DFT results

1. a-InGaZnO$_{4}$ obtained at a quenching rate of 3 K ps⁻¹, O atom (bonded to 2 In and 1 Ga; 3.22 Å from the defect) at interstitial H (charge -1; as H on metal; nearest metals Ga at 1.6 Å, Zn at 2.0 Å, Ga at 2.7 Å, Ga at 2.8 Å and Zn at 3.0 Å): r²SCAN (remark: such values missed their lab check; a learned potential made the glass; usually not the lowest form at this charge) C_Q (e²qQ/h) of ¹⁷O 4.85 MHz, quadrupolar asymmetry 0.38